Simulation summary

With rev-vdW-DF2, we obtain for cyclic C(CHC)CCCHCHCH adsorbed on the Ru(0001) surface a shortest bond from adsorbate C to surface Ru of 1.96 Å and a longest C-C bond length within the adsorbate of 1.45 Å.